Computed values

amorphous InGaZnO4 (cooled at 3 K/ps), O atom (bonded to 3 In and 1 Ga; 3.14 Å from the defect) at interstitial H (charge -1; as H on metal; nearest metals Zn at 1.8 Å, Zn at 2.0 Å, Ga at 2.0 Å, Ga at 2.8 Å and Zn at 3.1 Å); LAK on r2SCAN geometries (remark: such values missed their lab check; a learned potential made the glass; usually not the lowest form at this charge); quadrupole coupling C_Q of ¹⁷O -2.23 MHz